Simulation summary

ordered Mo$_{0.5}$W$_{0.5}$Ir$_{2}$Al [P4/mmm, No. 123]; DFT-r2SCAN; volume: 14.2 Å³/atom